| Crystal | Symmetry | Functional | Remark | Formation energy per atom [eV per atom] |
|---|---|---|---|---|
| Hf$_3$SiO$_8$ | Immm, #71 | r²SCAN | - | -3.5 |
| ordered MoS$_{1.75}$Se$_{0.25}$ | Cm, #8 | LDA | doubtful: it includes the strain energy of another functional's geometry | -1.0 |
| Sn$_2$Ge$_2$Se$_2$STe | Pm, #6 | rev-vdW-DF2 | - | -0.3 |
| ordered Ga$_{0.5}$Sc$_{0.5}$N | R3m, #160 | r²SCAN | doubtful: it includes the strain energy of another functional's geometry | -1.2 |